First-principles data

1. GaAl4N2P3 (I-4m2): r2SCAN+D3(BJ) (remark: doubtful: the gap is so narrow that the bands may be inverted) orientationally averaged effective hole mass (harmonic average) 0.324 m_e
2. ordered Cs0.25K0.75NaSe0.5Te0.5 (I4mm): rev-vdW-DF2 (remark: doubtful) orientationally averaged effective hole mass (harmonic average) 1.084 m_e
3. 2H-SnS2: PBEsol+D3 orientationally averaged effective hole mass (harmonic average) 0.561 m_e
4. Ca5ZnO6 (C2/m): r2SCAN+D3(BJ) (remark: doubtful) orientationally averaged effective hole mass (harmonic average) 1.288 m_e